clean Ir(111) surface, Cl atom (bonded to W, and to Ir of the surface; Cl-W 2.78 Å, Cl-surface Ir 2.38 Å) of intact adsorbed WOCl4, coverage 0.98 per nm²; RPBE ΔSCF on r2SCAN+rVV10 geometries (remark: its lab check passed, but had no case like this; partly dissociated, with a bond stretched by over 18%; at best metastable, as a reacted form is lower); Cl 2p3/2 core-level binding energy (CLBE, Fermi-level reference, aligned to one measured peak): 197.79 eV
monoclinic ZrO$_2$ (P2$_1$/c), vacancy–Nb defect pair (V$_{\mathrm{O}}$–Nb$_{\mathrm{Zr}}$), charge -1, spin 1, on the O site with 4 Zr at a mean 2.21 Å, about C1 symmetry, nucleus: Nb with 6 O at 2.12 to 2.27 Å, part of the defect and with the most spin; DD-PBE0 on HSE06 geometries (remark: not checked against measurements); ⁹³Nb quadrupole coupling constant e²Qq/h: -27.7 MHz
bixbyite In$_2$O$_3$, vanadium replacing In, charge 0, spin 1, on the In site with 6 O at a mean 2.19 Å, about C2 symmetry, nucleus: In with 6 O at 2.18 to 2.22 Å, 3.8 Å from the atom with the most spin, mean of 2 alike; DFT-HSE06 (remark: the isotropic part lacks core polarization); smallest-magnitude principal component of the indium-115 hyperfine interaction: 7.56 MHz; A(¹¹⁵In) principal value (second largest in magnitude): 7.78 MHz; largest-magnitude principal component of the indium-115 hyperfine interaction: 9.06 MHz
O vacancy near the interface of SiO$_2$ on both polar faces of 4H-SiC, 5.6 Å into the amorphous SiO2 from interface 2, the C face, (000-1), of 4H-SiC against SiO2, total charge 0, reaction: Si-Si + H2O → Si-OH + H-Si; r2SCAN + harmonic transition-state theory (remark: one path at one site in one model; an end point may not be fully relaxed; only H's modes are counted; no tunnelling; not checked against measurements); ratio of forward rate constants for H and D, k$_f$(H)/k$_f$(D), at 125 °C: 4.5; ratio of forward rate constants for H and D, k$_f$(H)/k$_f$(D), at 400 °C: 2.6; ratio of reverse rate constants for H and D, k$_r$(H)/k$_r$(D), at 125 °C: 2.3; ratio of reverse rate constants for H and D, k$_r$(H)/k$_r$(D), at 400 °C: 1.8
Ca-Zr co-doped h-BN-like AlN (16.7% Ca, 16.7% Zr of cation sites), constrained to be planar, clamped to the wurtzite phase's (0001) plane at +3% biaxial strain, one quasi-random Al32Ca8Zr8N48 cell; r2SCAN+rVV10; effective coordination number (ECN) of Al: 3.9; average first-shell bond length of Al: 1.927 Å; effective coordination number (ECN) of Ca: 4.7; average first-shell bond length of Ca: 2.246 Å; effective coordination number (ECN) of Zr: 4.5; average first-shell bond length of Zr: 2.093 Å
gas-phase protolytic ligand exchange between MoBr₄ and (CH₃)₂NNH₂ forming Mo(CH₃N(CH₃)NH)Br₃ and HBr; ωB97M-V//ωB97X-D3(BJ) (remark: this method missed its lab check on activation energies); activation enthalpy at 298 K relative to the separated reactants on the triplet surface: -22.3 kJ/mol
α-cristobalite SiO$_2$ cut along the (101) plane and hydroxylated to 4.9 Q³ Si–OH groups per nm², etch step (*O)SnF3 + HF(g) → *OH + SnF4(g) (HF breaking the last Sn-O back bond; once the site has reacted with 2 HF; Sn in place of the reacting Si atom; the site also has a dative bond to *OH), 1.63 nm² cell; rev-vdW-DF2//r2SCAN+rVV10 (remark: r2SCAN+rVV10 missed its lab check on barriers); forward barrier from the adsorbed state: 0.80 eV; energy of the transition state with respect to the infinitely separated reactants: 0.19 eV; reverse barrier height (from an intermediate state): 0.27 eV; overall reaction barrier, taken as the greatest climb from any state to a later one on the energy profile including desorption: 1.42 eV
TiSi$_2$ (Cmcm), vacancy-mediated Ir diffusion, on Si's site, paired with a vacancy of Si, axes a < c < b; PBEsol on r2SCAN geometries (remark: not checked against measurements; activation energies built on it missed their lab check); migration barrier within the (010) plane: 1.25 eV; upper-bound activation energy for migration in three dimensions: 2.53 eV; peak energy of the highest impurity–vacancy exchange step, measured from the most strongly bound impurity–vacancy pair: 1.25 eV
RuHCl3 adsorbed on Al/Ru-terminated RuAl(110); rev-vdW-DF2; Bader charge on the adsorbate (net): -1.47 e; work function change upon adsorption at one adsorbate per 1.01 nm²: 0.40 eV; top harmonic vibrational frequency of the adsorbed species: 1462 cm-1
W(110)-(2×1) with 0.5 ML of O in threefold hollow sites, Cl atom (in Cl3Hf; bonded to Hf; one of 2 alike) of reacted HfCl4 (split into Cl3Hf (on O and W) and Cl (on W)), coverage 0.88 per nm²; r2SCAN on r2SCAN+rVV10 geometries (remark: other products may be lower); ground-state partial charge on Cl from Bader analysis: -0.62 e; Q$_{Bader}$ of Cl (final state, incl. core-hole charge): 0.04 e; change in adsorbate Bader electron population from the ground state to the core-hole state (overestimates electron transfer): 0.50; initial-state Cl 2p3/2 CLS range over like atoms (max − min): 0.15 eV
β-ZrF$_4$(100) with one additional formula unit of ZrF$_4$, reaction Zr* + 4 F* + 4 iPrOH(g) → Zr(OiPr)4(g) + 4 HF(g) at the added Zr atom (originally bonded to 6 F), 1.54 nm² cell; HSE06-D3(BJ)//r2SCAN+rVV10 (remark: r2SCAN+rVV10 missed its lab check on which materials etch); ΔE$_{rxn}$ per atom removed (overall reaction): 3.20 eV
the reaction CH3OH* → CH2OH* + H* on Rh(111) precovered with 1.3 acac per nm², 1.57 nm² cell, acac: acetylacetonate; RPBE//rev-vdW-DF2 (remark: the clean surface's cell may differ in width); E$_{TS}$(covered) − E$_{TS}$(clean), both relative to the gas phase: -0.02 eV
aqueous conversion of [Ti(C2O4)2(OH)(H2O)]⁻ (distorted octahedral, singlet, ligand bound by 4 carboxyl O) to [Ti(C2HO4)(C2O4)(OH)2]⁻ (octahedral, singlet, ligand bound by 4 carboxyl O, protonated at carboxyl O), balanced by liquid water; ligand, in any protonation state: oxalate; ωB97M-V/SMD//B3LYP-D4 with no outer waters (remark: not checked against measurements); standard free energy change ΔG° at 25 °C: 12.4 kJ/mol
interstitial-type H defect near the boundary of non-crystalline Al$_2$O$_3$ on non-crystalline InGaZnO$_4$, 5.2 Å into the amorphous Al2O3 from interface 2, bonded to 1 O at charge +1, bonded to 1 Al at charge -1; HISS (remark: one site in one model; one charge is only metastable; its depth differs with its charge; the same calculation in HSE06 missed its lab check); Fermi level above the amorphous InGaZnO$_4$ VBM at which charge states +1 and -1 have equal formation energy: 4.34 eV
c-BN, S diffusing interstitially, path: the lowest for long-range travel, charge +2; DFT-PBEsol (remark: a change of spin could lower the barrier; a rival form or path lies close; not checked against measurements); activation volume for migration (positive when the barrier increases with pressure): -0.7 Å3; biaxial strain sensitivity of the activation energy for migration, (001) plane, tension positive, signed minimum over orientations: -174 meV/%; rate of change of the diffusion barrier with equibiaxial tensile strain in the (001) plane, highest value over orientations: 128 meV/%; smallest signed change in migration barrier per unit tensile strain over all orientations, uniaxial stress along [110]: -89 meV/%; max. dE_m/dε over orientations (uniaxial stress ∥ [110], tensile ε > 0): 91 meV/%
the reaction Co(iPr-amd)2* → Co(CH3CH(CH3)NC(CH3)NC(CH3)CH3)(iPr-amd)* + H* on Co/Si-terminated CoSi(100) precovered with 1.9 N(CH3)2 per nm², 1.56 nm² cell, iPr-amd: N,N'-diisopropylacetamidinate; harmonic transition-state theory on rev-vdW-DF2 (remark: this method missed its lab check on clean surfaces' barriers; close to its periodic image, so may depend on the cell's size; the barrier may be far too high, as the path may not begin at the reactant's lowest pose; may be too fast, as any rise to the separated fragments isn't counted); log10(k$_f$/s⁻¹) at 200 °C: -6.2; log10(k$_f$/s⁻¹) at 300 °C: -2.9; log10(k$_f$/s⁻¹) at 400 °C: -0.5
Al$_2$Pt (Fm$\bar{3}$m), vacancy-mediated Bi diffusion, on Al's site, paired with a vacancy of Al; RPBE on r2SCAN geometries (remark: not checked against measurements; activation energies built on it missed their lab check); migration barrier in all three dimensions: 0.91 eV; peak energy of the highest impurity–vacancy exchange step, measured from the most strongly bound impurity–vacancy pair: 0.81 eV
the reactant complex of the gas-phase ligand exchange Sc(CH3)2Br + Al(CH3)3 → Sc(CH3)3 + Al(CH3)2Br, singlet; r2SCAN-D4//ωB97X-D3(BJ) (remark: not checked against measurements); enthalpy change from the free reactants at 298 K: -182.6 kJ/mol
wurtzite AlN co-doped with In (12.5% of cation sites) and Gd (12.5% of cation sites), stress-free, one quasi-random Al36In6Gd6N48 cell, uniform polarization reversal through the layered hexagonal structure; r2SCAN+rVV10 (remark: 4f levels left out); V‡ per cation site: 22.69 Å3; (c/a)_TS: 1.296; calculated E$_g$ (at the transition state): 2.28 eV
Ti in place of Si at the coincidence-lattice heterointerface of C54 TiSi$_2$(001) and N-terminated TiN(111), one antisite atom per 1.38 nm², matched at 7:19 surface cells, rotated by 4.2°, TiN strained by -3.1% and -3.6%, with a the shortest axis and c the longest; DFT-PBEsol (remark: the same calculation in r2SCAN missed its lab check; an idealized interface, with no sites tried inside the TiN; the fracture surfaces are metastable; the conductor would break within itself first); Rice–Wang strengthening energy per antisite atom on the TiSi$_2$ fracture surface (positive if strengthening, negative if embrittling): 1.71 eV
Ge(111), with one H on each top Ge atom, ordered monolayer of the alkene C14H28 (Ge-H* + R-CH=CH2 → Ge-CH2CH2R*, R = dodecyl), 3.61 molecules per nm², 1 per cell; rev-vdW-DF2 (remark: this kind of calculation missed its lab check); SAM thickness (uncoated surface's top atom to molecules' top atom, H atoms excluded): 12.5 Å
MgO, Na–B defect pair (Na$_{\mathrm{Mg}}$–B$_{\mathrm{Mg}}$), charge -1, spin 1/2, about Cs symmetry, nucleus: Na with 6 O at 2.17 to 2.23 Å and 1 B at 2.56 Å, part of the defect, 2.56 Å from the atom with the most spin; DD-PBE0 on HSE06 geometries (remark: the isotropic part lacks core polarization); ²³Na Fermi contact term: 7.92 MHz; b(²³Na) [A∥ = a + 2b]: 0.59 MHz
non-crystalline Al$_2$O$_3$ carrying 7.2 fluorine atoms per nm² of surface, surface Al atom (bonded to F and 2 O, and to C of the adsorbate; 1.1 Å below the adsorbate-free surface's top heavy atom) beside reacted CF2 (split into CF (on Al and O) and F (on Al)), coverage 0.90 per nm²; HSE06 ΔSCF on r2SCAN+rVV10 geometries (remark: its lab check passed, but had no case like this; one small patch, and a learned potential made the glass; the surface is metastable, as it has a lower form; its calibration, in a metal, may not carry over; other products may be lower); binding energy E$_b$ of the aluminum 2p3/2 level with respect to the vacuum level of the surface without adsorbates (calibrated to one measured line): 80.61 eV
ScF$_3$(100) at its fivefold site, ligand transfer F* + Al(CH3)3 → CH3* + AlF(CH3)2, which hands CH3 to a top Sc atom (originally bonded to 5 F; already with 1 CH3 in place of as many F), 1.62 nm² cell; rev-vdW-DF2//r2SCAN+rVV10 (remark: r2SCAN+rVV10 missed its lab check on barriers; a higher saddle may lie on the way; a lower path may exist; the barrier may be largely the molecule's release from another site; the saddle may be that of another motion); activation energy E$_a$, referenced to the adsorbed state: 1.33 eV; E$_{TS}$ − E$_{separated}$ reactants: -0.16 eV; E$_a$,rev (from the adsorbed products): 0.39 eV; effective barrier including desorption, defined as the largest rise from any state to a later state: 2.79 eV